First-principles data

ordered PbSe0.5S0.5 (No. 164), 3/3 superlattice
functional: r²SCAN
G_VRH: 30.69 GPa
Hill-averaged Young's modulus: 77.55 GPa
νH: 0.263
longitudinal wave speed cL in a polycrystal: 3.504 km/s
vt (polycrystal): 1.987 km/s
Debye temperature from elastic constants: 216.5 K

Zr6CdIn (No. 200), 1/1 superlattice
functional: PET-OMAD-S (machine-learned potential)
G_VRH: 38.45 GPa
Hill-averaged Young's modulus: 101.8 GPa
frequency of the highest optical mode at Γ in the computed cell: 202.8 cm-1
νH: 0.324
longitudinal wave speed cL in a polycrystal: 4.441 km/s
vt (polycrystal): 2.265 km/s

CuInSeS (No. 25), 1/1 superlattice
functional: BEEF-vdW
G_VRH: 21.66 GPa
Hill-averaged Young's modulus: 57.34 GPa
frequency of the highest optical mode at Γ in the computed cell: 258.7 cm-1
νH: 0.324
longitudinal wave speed cL in a polycrystal: 4.086 km/s
vt (polycrystal): 2.087 km/s

ZnGa2Se2S2 (No. 35), 1/1 superlattice
functional: PET-OMAD-S (machine-learned potential)
G_VRH: 30.48 GPa
Hill-averaged Young's modulus: 76.03 GPa
frequency of the highest optical mode at Γ in the computed cell: 322.1 cm-1
νH: 0.247
longitudinal wave speed cL in a polycrystal: 4.423 km/s
vt (polycrystal): 2.562 km/s

Y2SeSF2 (No. 13), 2/2 superlattice
functional: PET-MAD-S 1.6 (machine-learned potential)
G_VRH: 24.20 GPa
Hill-averaged Young's modulus: 65.05 GPa
νH: 0.344
longitudinal wave speed cL in a polycrystal: 4.780 km/s
vt (polycrystal): 2.331 km/s
Debye temperature from elastic constants: 285.8 K

Li2MnBr2Cl2 (Cmmm), 1 + 1 superlattice
functional: r²SCAN
G_VRH: 14.78 GPa
Hill-averaged Young's modulus: 36.77 GPa
frequency of the highest optical mode at Γ in the computed cell: 321.3 cm-1
largest on-site spin moment: 4.580 μ_B
atomic orbital magnetic moment (most magnetic element): -0.001 μ_B
νH: 0.244

YAuCd (No. 123)
functional: PET-OMat-S (machine-learned potential)
G_VRH: 22.21 GPa
Hill-averaged Young's modulus: 60.53 GPa
elastic stiffness coefficient c11: 89.96 GPa
elastic stiffness coefficient c12: 63.70 GPa
elastic stiffness coefficient c13: 63.15 GPa
elastic stiffness coefficient c33: 100.3 GPa

MoWAg2CuAl3 (No. 99), 1/1 superlattice
functional: EAM (force field)
G_VRH: 33.11 GPa
Hill-averaged Young's modulus: 89.05 GPa
elastic stiffness coefficient c11: 120.1 GPa
elastic stiffness coefficient c12: 91.56 GPa
elastic stiffness coefficient c13: 80.54 GPa
elastic stiffness coefficient c33: 116.6 GPa

TaVCo2Ni2Si6 (No. 6), 1/1 superlattice
functional: SevenNet-l3i5 (machine-learned potential)
G_VRH: 34.61 GPa
Hill-averaged Young's modulus: 97.46 GPa
νH: 0.408
longitudinal wave speed cL in a polycrystal: 5.885 km/s
vt (polycrystal): 2.320 km/s
Debye temperature from elastic constants: 327.3 K

CuAuNiSn2 (No. 156)
functional: PET-OMat-S (machine-learned potential)
G_VRH: 17.81 GPa
Hill-averaged Young's modulus: 50.34 GPa
elastic stiffness coefficient c11: 118.6 GPa
elastic stiffness coefficient c12: 101.9 GPa
elastic stiffness coefficient c13: 67.40 GPa
elastic stiffness coefficient c33: 159.8 GPa

CVMo (P-3m1), 2 + 2 superlattice
functional: PET-MAD-S 1.6 (machine-learned potential)
G_VRH: 107.3 GPa
Hill-averaged Young's modulus: 279.0 GPa
elastic stiffness coefficient c11: 426.2 GPa
elastic stiffness coefficient c12: 115.0 GPa
elastic stiffness coefficient c13: 146.8 GPa
elastic stiffness coefficient c33: 425.0 GPa

HfZrSSe3 (No. 6)
functional: SevenNet-0+D3(BJ) (machine-learned potential)
G_VRH: 19.86 GPa
Hill-averaged Young's modulus: 49.92 GPa
νH: 0.257

WBC (P2/m), 1 + 1 superlattice
functional: PET-OMAD-S (machine-learned potential)
G_VRH: 254.1 GPa
Hill-averaged Young's modulus: 617.3 GPa
νH: 0.215
longitudinal wave speed cL in a polycrystal: 7.355 km/s
vt (polycrystal): 4.434 km/s
Debye temperature from elastic constants: 705.6 K

NaLiPbGeBr3Cl3 (No. 146), 1/1 superlattice
functional: PET-OMat-S (machine-learned potential)
G_VRH: 5.92 GPa
Hill-averaged Young's modulus: 14.49 GPa
elastic stiffness coefficient c11: 18.16 GPa
elastic stiffness coefficient c12: 6.81 GPa
elastic stiffness coefficient c13: 4.23 GPa
elastic stiffness coefficient c33: 13.29 GPa

Al2SeSBrCl (No. 6), 1/1 superlattice
functional: rev-vdW-DF2
G_VRH: 13.68 GPa
Hill-averaged Young's modulus: 34.86 GPa
median energy of optical transitions: 6.912 eV
νH: 0.274

SrAgBi (No. 186)
functional: PET-MAD-S 1.6 (machine-learned potential)
G_VRH: 22.67 GPa
Hill-averaged Young's modulus: 54.44 GPa
elastic stiffness coefficient c11: 91.83 GPa
elastic stiffness coefficient c12: 34.07 GPa
elastic stiffness coefficient c13: 13.69 GPa
elastic stiffness coefficient c33: 26.17 GPa

ordered Pd2Te0.5S0.5 (No. 187), 1/1 superlattice
functional: PET-MAD-S 1.6 (machine-learned potential)
G_VRH: 16.56 GPa
Hill-averaged Young's modulus: 47.68 GPa
frequency of the highest optical mode at Γ in the computed cell: 210.8 cm-1
νH: 0.439
longitudinal wave speed cL in a polycrystal: 4.104 km/s
vt (polycrystal): 1.350 km/s

Hf4ZnSn (No. 129), 2/2 superlattice
functional: MACE-MPA-0 (machine-learned potential)
G_VRH: 30.26 GPa
Hill-averaged Young's modulus: 81.47 GPa
νH: 0.346
longitudinal wave speed cL in a polycrystal: 3.289 km/s
vt (polycrystal): 1.595 km/s
Debye temperature from elastic constants: 193.8 K

YPt2Ga2 (P4/nmm)
functional: SevenNet-0 (machine-learned potential)
G_VRH: 10.51 GPa
Hill-averaged Young's modulus: 30.63 GPa
elastic stiffness coefficient c11: 124.2 GPa
elastic stiffness coefficient c12: 116.5 GPa
elastic stiffness coefficient c13: 116.9 GPa
elastic stiffness coefficient c33: 156.7 GPa

Sr2LiCuP2 (Pmm2), 2 + 2 superlattice
functional: HSE06
G_VRH: 39.03 GPa
Hill-averaged Young's modulus: 94.64 GPa
νH: 0.212
longitudinal wave speed cL in a polycrystal: 5.210 km/s
vt (polycrystal): 3.148 km/s
Debye temperature from elastic constants: 371.9 K

Ir3Rh3Sn2 (No. 166), 1/1 superlattice
functional: PET-OMAD-S (machine-learned potential)
G_VRH: 105.4 GPa
Hill-averaged Young's modulus: 278.4 GPa
νH: 0.321
longitudinal wave speed cL in a polycrystal: 5.081 km/s
vt (polycrystal): 2.608 km/s
Debye temperature from elastic constants: 352.3 K

ordered Cr3Sn0.5Ge0.5 (No. 187), 1/1 superlattice
functional: PET-OMat-S (machine-learned potential)
G_VRH: 72.50 GPa
Hill-averaged Young's modulus: 190.2 GPa
frequency of the highest optical mode at Γ in the computed cell: 321.5 cm-1
νH: 0.311
longitudinal wave speed cL in a polycrystal: 5.800 km/s
vt (polycrystal): 3.035 km/s

Cu2CrSbTe4 (No. 166), 1/1 superlattice
functional: MACE-MPA-0 (machine-learned potential)
G_VRH: 7.43 GPa
Hill-averaged Young's modulus: 20.82 GPa
elastic stiffness coefficient c11: 40.27 GPa
elastic stiffness coefficient c12: 15.35 GPa
elastic stiffness coefficient c13: 34.79 GPa
elastic stiffness coefficient c33: 138.3 GPa

SrO (P63/mmc)
functional: PET-OMAD-S (machine-learned potential)
G_VRH: 48.67 GPa
Hill-averaged Young's modulus: 123.0 GPa
elastic stiffness coefficient c11: 158.0 GPa
elastic stiffness coefficient c12: 68.72 GPa
elastic stiffness coefficient c13: 24.36 GPa
elastic stiffness coefficient c33: 233.2 GPa
expt.: SrO (Fm-3m): shear modulus 58.7 GPa (300 K, Hill average of single-crystal elastic constants), Young's modulus 142.3 GPa (300 K, Hill average of single-crystal elastic constants)

MnCo2Ga4 (No. 123)
functional: PET-OMat-S (machine-learned potential)
G_VRH: 51.91 GPa
Hill-averaged Young's modulus: 134.1 GPa
elastic stiffness coefficient c11: 207.9 GPa
elastic stiffness coefficient c12: 36.20 GPa
elastic stiffness coefficient c13: 88.82 GPa
elastic stiffness coefficient c33: 128.9 GPa

Rb2Al2AsP (P2/c), 2 + 2 superlattice
functional: PET-OMat-S+D3(BJ) (machine-learned potential)
G_VRH: 20.27 GPa
Hill-averaged Young's modulus: 50.04 GPa
νH: 0.234
longitudinal wave speed cL in a polycrystal: 4.080 km/s
vt (polycrystal): 2.403 km/s
Debye temperature from elastic constants: 267.3 K

GdYIn2Al4 (No. 123), 1/1 superlattice
functional: PET-OMat-S (machine-learned potential)
G_VRH: 42.54 GPa
Hill-averaged Young's modulus: 104.5 GPa
elastic stiffness coefficient c11: 112.2 GPa
elastic stiffness coefficient c12: 47.54 GPa
elastic stiffness coefficient c13: 33.45 GPa
elastic stiffness coefficient c33: 122.3 GPa

ordered Ta0.5Nb0.5V2 (No. 216)
functional: SevenNet-l3i5 (machine-learned potential)
G_VRH: 31.93 GPa
Hill-averaged Young's modulus: 90.91 GPa
elastic stiffness coefficient c11: 232.3 GPa
elastic stiffness coefficient c12: 182.1 GPa
elastic stiffness coefficient c44: 37.48 GPa
frequency of the highest optical mode at Γ in the computed cell: 305.8 cm-1

FeCoPd3 (No. 160)
functional: EAM (force field)
G_VRH: 58.29 GPa
Hill-averaged Young's modulus: 158.3 GPa
elastic stiffness coefficient c11: 287.2 GPa
elastic stiffness coefficient c12: 148.4 GPa
elastic stiffness coefficient c13: 126.7 GPa
elastic stiffness coefficient c33: 298.3 GPa

MgCdCo2Ni2In2 (No. 115), 1/1 superlattice
functional: PET-OMat-S (machine-learned potential)
G_VRH: 42.15 GPa
Hill-averaged Young's modulus: 112.4 GPa
νH: 0.333
longitudinal wave speed cL in a polycrystal: 4.483 km/s
vt (polycrystal): 2.243 km/s
Debye temperature from elastic constants: 304.4 K

La2ZrTiSi2 (No. 115)
functional: MACE-MPA-0 (machine-learned potential)
G_VRH: 23.63 GPa
Hill-averaged Young's modulus: 62.16 GPa
elastic stiffness coefficient c11: 94.09 GPa
elastic stiffness coefficient c12: 61.87 GPa
elastic stiffness coefficient c13: 35.53 GPa
elastic stiffness coefficient c33: 68.82 GPa

LaYTa2O8 (No. 3), 1/1 superlattice
functional: SevenNet-0 (machine-learned potential)
G_VRH: 54.79 GPa
Hill-averaged Young's modulus: 142.7 GPa
frequency of the highest optical mode at Γ in the computed cell: 771.5 cm-1
νH: 0.302
longitudinal wave speed cL in a polycrystal: 5.113 km/s
vt (polycrystal): 2.723 km/s